First-principles data

Calculations on Nb₁₂MoSn₃ in Pmmm with r²SCAN yield a colour CIELAB (L*) of 82, a colour CIELAB (a*) of 2, a colour CIELAB (b*) of 4 and a colour CIELAB (C*) of 4.